Computed values

Within PBEsol on HSE06+D3(BJ) geometries, a Se vacancy with added 2 H (charge +2; 1.3 Å into the monolayer WSe2 from the interface; nearest its centre are H at 1.5 Å, W at 2.2 Å and H at 2.3 Å) in a stack of amorphous HfO2/monolayer WSe2 stack (remark: atoms' shifts narrowly missed their lab check; one small model of the interface) is found to have a defect-induced initial-state W 4f core-level shift for one atom 2.2 Å from the defect center of 0.63 eV, a defect-induced initial-state Se 3d core-level shift for one atom 2.4 Å from the defect center of 0.60 eV, a defect-induced initial-state Se 3d core-level shift for one atom 2.6 Å from the defect center of 0.45 eV, a defect-induced initial-state O 1s core-level shift for one atom 2.8 Å from the defect center of 1.64 eV, a defect-induced initial-state W 4f core-level shift for one atom 3.1 Å from the defect center of 0.56 eV and a defect-induced initial-state Hf 4f core-level shift for one atom 3.2 Å from the defect center of 0.62 eV.